DFT results

crystal; space group; system; theory; remark; result
Al2Ni2PtCoMn2; P-4m2; neutral manganese-on-cobalt antisite (Mn(Co)), supercell of 32 atoms; DFT-r2SCAN; -; "mean density of states in a window of roughly ±0.4 eV centred on EF 0.397 states/eV per atom; spin polarization around the Fermi energy -8.80 %; total magnetization of the cell 38.82 μ_B; max. atomic spin moment ms 3.560 μ_B"
ordered Ta0.5Nb1.5C; Pmn2_1; neutral carbon vacancy (V(C)) (next to 4 Nb and 2 Ta), supercell of 24 atoms; DFT-r2SCAN; -; mean density of states in a window of roughly ±0.4 eV centred on EF 0.479 states/eV per atom
1T-HfTe2; P-3m1; -; TASK; -; mean density of states in a window of roughly ±0.4 eV centred on EF 0.083 states/eV per atom
V2Ti2CN3; R-3m; -; MS-B86bl; -; mean density of states in a window of roughly ±0.4 eV centred on EF 0.563 states/eV per atom
Cu13Pd2; P-1; silver atom occupying a palladium lattice site (Ag(Pd)), 1 of 4 replaced; DFT-r2SCAN; -; mean density of states in a window of roughly ±0.4 eV centred on EF 0.299 states/eV per atom
Ta3S4; P6_3/m; -; N12; -; mean density of states in a window of roughly ±0.4 eV centred on EF 0.407 states/eV per atom
AlRu6Nb2Ti3; Pmm2; neutral niobium vacancy (V(Nb)) (site 1 of 2), supercell of 24 atoms; HISS; doubtful: the average over energy may be far from the value at the Fermi level itself, and can even change the other way; mean density of states in a window of roughly ±0.4 eV centred on EF 0.241 states/eV per atom
GaPt2Mg4Si; P-6m2; -; optB88-vdW; -; mean density of states in a window of roughly ±0.4 eV centred on EF 0.177 states/eV per atom
Ga2CoRu; Fm-3m; -; r2SCAN+rVV10; -; mean density of states in a window of roughly ±0.4 eV centred on EF 0.435 states/eV per atom
Mg3ZrCu4; R-3m; -; rev-vdW-DF2; -; mean density of states in a window of roughly ±0.4 eV centred on EF 0.433 states/eV per atom
ZrSc2YSb2; I4mm; niobium atom occupying a zirconium lattice site (Nb(Zr)), 1 of 5 replaced; DFT-r2SCAN; -; mean density of states in a window of roughly ±0.4 eV centred on EF 0.924 states/eV per atom
Pt2CuZn; P4/mmm; -; DFT-HSE06; doubtful: the average over energy may be far from the value at the Fermi level itself, and can even change the other way; mean density of states in a window of roughly ±0.4 eV centred on EF 0.294 states/eV per atom
NiCo3; P-6m2; iron atom occupying a cobalt lattice site (Fe(Co)) (next to 9 Co and 3 Ni), doped with 8.33% iron; DFT-PBEsol; -; "mean density of states in a window of roughly ±0.4 eV centred on EF 1.056 states/eV per atom; spin polarization around the Fermi energy -49.03 %; total magnetization of the cell 21.9 μ_B; max. atomic spin moment ms 2.430 μ_B"
Rh8AgW3; P-1; mid pair; r2SCAN+SOC; -; mean density of states in a window of roughly ±0.4 eV centred on EF 0.680 states/eV per atom
Ta5W6Mo; Immm; neutral Ta-on-W antisite (next to 1 Mo and 7 Ta), 24-atom cell; HSE03; -; mean density of states in a window of roughly ±0.4 eV centred on EF 0.592 states/eV per atom
Co2Ga3; P-3m1; neutral Co interstitial, 30-atom cell; r2SCAN+SOC; -; mean density of states in a window of roughly ±0.4 eV centred on EF 0.664 states/eV per atom
Rh2V5Ta; P-4m2; neutral rhodium-on-vanadium antisite (Rh(V)) (site 1 of 2), supercell of 32 atoms; DFT-r2SCAN; -; mean density of states in a window of roughly ±0.4 eV centred on EF 0.917 states/eV per atom
InPd3; Pm-3m; copper atom occupying an indium lattice site (Cu(In)), doped with 12.5% copper; DFT-r2SCAN; -; mean density of states in a window of roughly ±0.4 eV centred on EF 0.763 states/eV per atom
Ba2NiPd3P8; P-4m2; -; OFR2; -; mean density of states in a window of roughly ±0.4 eV centred on EF 0.325 states/eV per atom
InZr4MgC2; P-6m2; neutral indium vacancy (V(In)), supercell of 32 atoms; DFT-r2SCAN; -; mean density of states in a window of roughly ±0.4 eV centred on EF 0.559 states/eV per atom
PtNiAgO4; Imma; neutral nickel vacancy (V(Ni)), supercell of 28 atoms; BEEF-vdW; -; "mean density of states in a window of roughly ±0.4 eV centred on EF 0.443 states/eV per atom; spin polarization around the Fermi energy 2.95 %; total magnetization of the cell 3.78 μ_B; max. atomic spin moment ms 0.878 μ_B"
NbSi4C5; R3m; neutral Si-on-Nb antisite, 40-atom cell; GFN1-xTB (tight binding); -; mean density of states in a window of roughly ±0.4 eV centred on EF 0.262 states/eV per atom
CdPd; P4/mmm; -; DFT-r2SCAN; -; mean density of states in a window of roughly ±0.4 eV centred on EF 0.279 states/eV per atom
VNbF6; Fm-3m; hafnium atom occupying a niobium lattice site (Hf(Nb)), 1 of 4 replaced; r2SCAN+rVV10; not the ground state; "mean density of states in a window of roughly ±0.4 eV centred on EF 0.480 states/eV per atom; spin polarization around the Fermi energy -18.39 %; total magnetization of the cell 8.9 μ_B; max. atomic spin moment ms 2.329 μ_B"
Heusler GaNi2V; -; -; DFT-PBEsol; -; mean density of states in a window of roughly ±0.4 eV centred on EF 1.045 states/eV per atom
MoBaO3; P6_3/mmc; antimony atom occupying a molybdenum lattice site (Sb(Mo)), 1 of 8 replaced; DFT-PBEsol; -; mean density of states in a window of roughly ±0.4 eV centred on EF 0.398 states/eV per atom
Ni12PtFe2Mn; I4/mmm; neutral manganese-on-nickel antisite (Mn(Ni)) (next to 4 Fe and 8 Ni), supercell of 32 atoms; vdW-DF2; -; "mean density of states in a window of roughly ±0.4 eV centred on EF 1.138 states/eV per atom; spin polarization around the Fermi energy -25.07 %; total magnetization of the cell 33.89 μ_B; max. atomic spin moment ms 3.356 μ_B"
V5Ba5O14; P-3m1; carbon atom occupying an oxygen lattice site (C(O)) (2-fold site), 1 of 14 replaced; DFT-r2SCAN; doubtful: the average over energy may be far from the value at the Fermi level itself, and can even change the other way; "mean density of states in a window of roughly ±0.4 eV centred on EF 0.214 states/eV per atom; spin polarization around the Fermi energy 90.02 %"
Y4CNO2; I4/mmm; neutral nitrogen-on-carbon antisite (N(C)), supercell of 32 atoms; MS0; -; mean density of states in a window of roughly ±0.4 eV centred on EF 0.207 states/eV per atom
CuGePSe; R3m; -; DFT-HSE06; -; mean density of states in a window of roughly ±0.4 eV centred on EF 0.070 states/eV per atom
Al6CuNi2Rh3; C2/m; palladium atom occupying a rhodium lattice site (Pd(Rh)) (site 1 of 2), 1 of 9 replaced; DFT-PBEsol; -; mean density of states in a window of roughly ±0.4 eV centred on EF 0.442 states/eV per atom
Ca3MgN; Pm-3m; -; vdW-DF-cx; -; mean density of states in a window of roughly ±0.4 eV centred on EF 0.685 states/eV per atom